Calculated properties

HSE06+BSE gives ScAsO3 (space group R3m, #160) (in the YAsO3 lattice) an electron–hole binding energy of the lowest direct excitonic state of 1.131 eV, an E_X (lowest bright state) of 4.095 eV and a refractive index at λ = 589 nm from the Bethe–Salpeter equation of 2.152.